First-principles data

monoclinic NaNiO$_2$, (100) face, 5.0 Å thick film by HSE03 → largest single-site spin moment (m$_{max}$) 0.493 μB
NiO$_3$Sb (R3) by DFT (LDA) → largest single-site spin moment (m$_{max}$) 1.309 μB